DFT results

r2SCAN meta-GGA run on Na1 Se8 Ti5(20-1) [C2/m, #12], outermost layer half a plane of Na, subsurface Se finished: out-of-plane displacement of outer sodium atoms (positive away from the slab centre) = -0.82 Å
r2SCAN meta-GGA run on normal spinel MgIn2O4(311), outermost layer half a plane of In, subsurface 3 O finished: filled surface-state position with respect to the VB maximum = 1.00 eV, offset of the empty surface band minimum below the bulk CBM = 1.43 eV, mean in-plane tensile surface stress = 0.4 N/m
r2SCAN with HSE06 band edges run on Al1 La3 O6 [Cmc2_1, #36], La-site Zr, site 8b at 0.19 0.39 0.04 finished: no. of unpaired e⁻ (charge +1) = 0.00, no. of unpaired e⁻ (charge 0) = 1, no. of unpaired e⁻ (charge -1) = 0.00
r2SCAN with HSE06 band edges run on Be1 Mg1 O2 [Pna2_1, #33], H at an interstitial site, in the growth that favours it most finished: formation energy ΔE_f with the Fermi level at the center of the bandgap = 1.79 eV
HSE06 hybrid DFT run on Al1 Ba1 Ga1 Te4(110) [P4/nbm, #125], outermost layer half a plane of Ba, subsurface Te, from the bulk band edges finished: ionization potential = 4.2 eV
r2SCAN+rVV10 run on Rh1 Te4 V1 [P2/m, #10] finished: calculated monolayer energy gap = 0.00 eV
r2SCAN with HSE06 band edges run on ScAlO3 perovskite, Sc-site Mg, in the growth that favours it most (remark: further charges may be stable) finished: formation energy at the VBM for charge state +1 = 2.10 eV, formation energy at the VBM for charge state 0 = 1.90 eV, formation energy at the VBM for charge state -1 = 2.89 eV
HSE06 hybrid DFT run on pre-perovskite PbTiO3 [I4/m], F on O's site, site 8h at 0.26 0.55 0 (remark: further charges may be stable) finished: E(+1/0) - E_VBM = 3.01 eV, E_CBM - E(+1/0) = 0.51 eV
HSE06 hybrid DFT run on Hg1 Mg3 Se4(100) [Pmn2_1, #31], outermost layer MgHgSe2, subsurface Mg2Se2, from the bulk band edges finished: electron affinity = 4.1 eV
r2SCAN meta-GGA run on N3 Sc1 Zr2(10-11) [P-3m1, #164], outermost layer N, subsurface Zr, N and Sc finished: E_vac − E_F = 3.0 eV
HSE06 hybrid DFT run on Bi12 O20 Sn1(310) [I23, #197], outermost layer Bi (out of Bi2O4), subsurface half a plane of O, O, 2 O, half a plane of O, BiO4 (out of Bi2O4) and Bi2O, from the bulk band edges finished: ionization potential = 5.8 eV
r2SCAN with HSE06 band edges run on B2 Cd2 O5 [P-1, #2] (remark: only lower bounds) finished: p-type doping limit above the VBM = 0.80 eV, E_C − E_F at the n-type dopability limit = 0.32 eV
r2SCAN meta-GGA run on LuHoGe2O7 [P4_12_12, #92], randomly mixed alloy finished: formation energy = -2.8 eV/atom
HSE06 hybrid DFT run on Cu2ZnO4 [Fd-3m], (111) surface, ending in Zn over 3 O, from the bulk band edges finished: ionization potential = 8.6 eV
r2SCAN+rVV10 with HSE06 band edges run on Ba2 Ge1 Se2 Te2 [P2_1/m, #11], Se-site F, in the growth that favours it most (remark: further charges may be stable) finished: formation energy ΔE_f with the Fermi level at the center of the bandgap = 1.39 eV
r2SCAN with HSE06 band edges run on pyrochlore Sc2Si2O7 [Fd-3m, #227], O-site Cl, site 48f at 0.43 0.12 0.12, in the growth that favours it most (remark: further charges may be stable) finished: formation energy at the VBM for charge state +1 = 0.15 eV, formation energy at the VBM for charge state 0 = 5.04 eV